DFT results

- beta-As2Te3, temperature: 600, doping: 20: a relaxation time of 10 fs in r²SCAN with spin-orbit coupling power factor S²σ at optimal hole doping at 600 K for a relaxation time of 10 fs 61.8 μW/(cm K²)